IrV2O7 (No. 15)
functional: HSE06+D3
magnetic moment per atom: 0.10 μB per atom

Ca3TeSe2 (No. 12)
functional: DFT (r2SCAN)
magnetic moment per atom: 0.00 μB per atom

Mg2CoSe3 (No. 25)
functional: r2SCAN+rVV10
magnetic moment per atom: 0.00 μB per atom

La2FeRh4B4 (Fmmm)
functional: DFT-PBEsol
magnetic moment per atom: 0.00 μB per atom